DFT results

With r²SCAN, we obtain for cubic AlBaPd (#198) an unscreened Drude plasma frequency ħω_p of 2.99 eV, a plasmonic quality factor −ε1/ε2 at 633 nm of 0.07, a solar energy absorption of an opaque layer of 48 %, a daylight transmission at 10 nm thickness of 30 % and an average interband contribution to Im(ε) in the 800–2500 nm range of 18.
With r²SCAN+U, we obtain for FeSO3 (Pnma) an EFG tensor eigenvalue Vzz for Fe of 16.1 ×10²¹ V/m², an asymmetry parameter η of the Fe EFG tensor of 0.47, an EFG tensor eigenvalue Vzz for S of -22.7 ×10²¹ V/m², an asymmetry parameter η of the S EFG tensor of 0.07, an unsigned quadrupole coupling constant (QCC) of S of 38.0 MHz and a highest S NQR frequency of 19.0 MHz.